Calculated properties

Q: What does HSE06 give for SrLaCrRuO$_{6}$ in P2?
A: The calculated band gap E$_{g}$ is 1.7 eV.

Q: What does r2SCAN give for Y3Fe4B4H2 in I4/mmm?
A: The ΔE$_{f}$ is -0.5 eV per atom.

Task: estimate the r2SCAN+U result for BaNi(SeO$_{4}$)$_{2}$ in R-3.
Answer: ΔE$_{f}$ -1.5 eV per atom

Task: estimate the r2SCAN+U+rVV10 result for NiH$_{6}$C$_{4}$O$_{6}$ in P2$_{1}$/c.
Answer: theoretical density 2.38 g/cm³ and decomposition energy (negative if stable) 146 meV/atom

Q: What does r2SCAN give for Co3RhSi2 in P4/mmm?
A: The ΔE$_{f}$ is -0.3 eV per atom.

Task: estimate the r2SCAN+U result for Mn$_{2}$MoO$_{6}$ in Cm.
Answer: maximum local moment m$_{max}$ 3.32 Bohr magnetons, net magnetization 0.77 T and lowest energy among non-FM spin configurations, referenced to FM 13 meV per magnetic atom

Task: estimate the r2SCAN+rVV10 result for Cs$_{6}$CdBr$_{6}$Cl$_{2}$ in Fm-3m.
Answer: ΔE$_{f}$ -1.9 eV per atom

Q: What does r2SCAN+rVV10 give for ZrSnW$_{2}$N$_{6}$ in P2$_{1}$/c?
A: The net spin moment is 0.0 μB per atom.

Task: estimate the r2SCAN result for Sr$_{3}$VSb$_{3}$ in P-1 (remark: the magnetic order is undecided).
Answer: net spin moment 0.0 μB per atom

Q: What does PBEsol give for the (001) facet of KSr$_{2}$RuNb$_{2}$O$_{9}$ in P2/m?
A: The E$_{surf}$ is 1.2 J/m^2.

Task: estimate the HSE06 result for BiPaNpO$_{6}$ in P3m1 (remark: the magnetic order is undecided).
Answer: maximum local moment m$_{max}$ 2.64 Bohr magnetons, net magnetization 0.29 T and lowest energy among non-FM spin configurations, referenced to FM 0.0 meV per magnetic atom

Task: estimate the r2SCAN+U+rVV10 result for BiCrGeO$_{5}$ in Fmm2.
Answer: ΔE$_{f}$ -1.6 eV per atom

Q: What does r2SCAN give for Y4Fe3CoB4 in Pmm2?
A: The shear modulus of elasticity is 50 GPa and the Young's modulus E is 130 GPa.

Q: What does PBEsol give for the (0001) facet of TiTaNb$_{3}$Te$_{2}$Se$_{6}$ in P6$_{3}$/mmc?
A: The work function φ is 3.6 eV.

Q: What does r2SCAN+U give for Sr2CuTaO6 in I4/m?
A: The net spin moment is 0.0 μB per atom.

Q: What does a learned potential, on a structure that the potential relaxed and DFT didn't give for Ba$_{7}$Ru$_{2}$Nb$_{9}$O$_{33}$ in P2/m?
A: The volume after relaxation with a machine-learning interatomic potential instead of DFT is 13.53 Å3/atom, the energy of formation ΔE$_{f}$ from a machine-learned interatomic potential at the geometry optimized with that potential rather than DFT is -2.897 eV per atom and the MLIP energy above competing phases (MLIP-relaxed structure, no DFT relaxation) is 50 meV/atom.

Task: estimate the the RPA on the bulk modulus (on r2SCAN's orbitals) result for Pd2PtCuHg2 in P4mm.
Answer: B$_{0}$ (RPA) 157 GPa

Task: estimate the r2SCAN result for LiFe2N2 in P-4m2.
Answer: calculated band gap E$_{g}$ 0.2 eV

Q: What does r2SCAN+U give for NaFe$_{4}$In$_{2}$SbO$_{12}$ in Pmma?
A: The net spin moment is 0.0 μB per atom.

Task: estimate the r2SCAN result for Mn$_{2}$Au$_{3}$Si in Fd-3m.
Answer: average volume per atom 16 Å3/atom

Q: What does r2SCAN+rVV10 give for HoGaBr$_{6}$ in P-1?
A: The average volume per atom is 33 Å3/atom.

Q: What does G0W0@HSE06 with spin-orbit coupling give for GeSb$_{4}$Se$_{4}$ in P-3m1 (start: HSE06)?
A: The G0W0 class margin is 0.54 eV and the signed inversion gap at the G0W0 level (negative when bands are inverted) is -0.54 eV.

Task: estimate the r2SCAN+rVV10 result for Sb4Te3 in P-3m1.
Answer: calculated band gap E$_{g}$ 0.0 eV

When Mo2C (phase not stated) is measured, the density is 9.18 g/cm³ (directly measured density). When Mo2C (β, hexagonal, P63/mmc) is measured, the cohesive energy is 7.18 eV per atom (atomization energy from thermochemical data at 298 K).
Q: What does r2SCAN give for dimolybdenum carbide (Mo$_{2}$C) in I4$_{1}$/amd?
A: The theoretical density is 9.17 g/cm³, the cohesive energy (E$_{coh}$) is 6.35 eV per atom and the Fermi-level density of states is 0.424 per eV per atom.